formula & space group & case & functional & remark & result \\
\hline
ordered Sn0.875Ge0.125 & #215 & - & WC & doubtful: it includes the strain energy of another functional's geometry & energy of mixing from Ge and Sn in the Fd-3m structure 18.11 meV/atom \\
LiH & #225 & at a pressure of 10 GPa & GW (G0W0@LDA) & - & calculated band gap 4.4 eV \\